YBr2Cl [C2/m] / r²SCAN+rVV10 / formation energy -2.31 eV/atom
YbBiGeO5 [No. 61] / r²SCAN / formation energy -2.25 eV/atom
NiInPuO6 [P-31c] / r²SCAN+U / formation energy -2.00 eV/atom
Sc2SbS [R-3m] / r²SCAN / formation energy -1.56 eV/atom
Pd3AgSb8 [No. 148] / r²SCAN / formation energy -0.22 eV/atom
Sc3PdAu2 [No. 123] / r²SCAN / formation energy -0.87 eV/atom
Ca2Zn4GeSi3 [No. 115] / r²SCAN / formation energy -0.32 eV/atom
TiPd4 [No. 87] / r²SCAN / formation energy -0.48 eV/atom
Lu2ZnSe4 [Fd-3m] / r²SCAN+rVV10 / formation energy -1.70 eV/atom
TiVZn [P21/m] / r²SCAN / formation energy -0.13 eV/atom
YPtCu4 [No. 216] / r²SCAN / formation energy -0.41 eV/atom
RbSn4S8 [No. 12] / r²SCAN+rVV10 / formation energy -0.64 eV/atom